DFT results

* the second intermediate in the aqueous cleavage of the Si-N bond of Si(OH)3-NHSiH3 (a cluster model of silicon nitride) by OH⁻, 1 further explicit water, etchant at 1 mol/L, associative path; at this point: adduct: ωB97M-V/SMD//B3LYP-D4 Wiberg bond index of the Si–N bond to the leaving group 0.33, IAO charge on the central Si atom 1.85 e, net atomic charge of the leaving N from IAO population analysis -0.94 e
* NbN in P-6m2, Pt migration by the interstitial mechanism: RPBE on r²SCAN geometries (remark: not checked against measurements) migration energy in the (001) plane 2.17 eV, barrier to long-range 3D migration 2.87 eV, formation energy of the highest transition state for Pt migration, referenced to bulk Pt 12.91 eV, relative energy of the true interstitial configuration, referenced to the most stable configuration with the atom on a host site 0.67 eV, migration barrier for purely interstitial diffusion, without occupying a host lattice site 2.20 eV
* PtAl2 (platinum dialuminide) in No. 225, fluorite-type structure, in shear on (110) along [1-10], other stresses relaxed: RPBE (remark: past the first instability in r2SCAN) true shear stress at a shear strain of 35% 12.8 GPa, true shear stress at a shear strain of 38.5% 14.7 GPa, true shear stress at a shear strain of 42% 16.4 GPa, true shear stress at a shear strain of 42.9% 16.8 GPa
* Pca2₁ HfO2 with 6.25% Sn on the cation sites, (111) film at 0% biaxial strain, one quasi-random Hf30Sn2O64 cell, uniform polarization reversal with oxygen crossing the cation planes, through Pbcm: HSE06 on r²SCAN+rVV10 geometries calculated band gap (at the transition state) 5.4 eV
* (110) BaTiO3/BaSnO3 perovskite SL, 2 and 2 cation planes in turn, stress-free, space group Pma2, pseudocubic axes a ≤ b: PBEsol on r²SCAN+rVV10 geometries (remark: not checked against measurements) average a-axis dynamical effective charge of tin 4.87 e, avg. Sn Born effective charge (BEC, bb component) 4.87 e, average dynamical effective charge of tin in the c direction 4.48 e, average a-axis dynamical effective charge of oxygen -2.76 e, avg. O Born effective charge (BEC, bb component) -2.76 e, average dynamical effective charge of oxygen in the c direction -2.57 e
* the reaction WCl5(g) + 5/2 CH3CH2OH(g) → W(s) + 5/2 CH3CHO(g) + 5 HCl(g): RPBE//rev-vdW-DF2 (remark: this method missed its lab check, putting depositions too far uphill) reaction energy (electronic) 2.47 eV, ΔG at 200 °C with each gas at 1 bar -0.81 eV, ΔG at 300 °C with each gas at 1 bar -1.35 eV, ΔG at 400 °C with each gas at 1 bar -1.90 eV
* amorphous indium gallium zinc oxide with an atomic ratio of In:Ga:Zn = 1:4:1, O atom (bonded to 2 In, 1 Ga and 1 Zn; 2.78 Å from the defect) at an O vacancy (charge +2; the missing O was bonded to 3 In and 1 Ga; nearest metals In at 2.4 Å, In at 2.5 Å, In at 2.5 Å, Ga at 2.5 Å and Ga at 3.2 Å): LAK on r²SCAN geometries (remark: such values missed their lab check; a learned potential made the glass; includes a lasting rearrangement of the glass) C_Q(¹⁷O) 1.89 MHz
* chd adsorbed on Rh(111) precovered with 1.9 (Cp) per nm², 1.57 nm² cell, chd: 1,3-cyclohexadiene: rev-vdW-DF2 net QTAIM charge on the adsorbate -0.24 e, work function change upon adsorption, ΔΦ -0.21 eV, highest harmonic vibrational frequency of the adsorbate 3006 cm^-1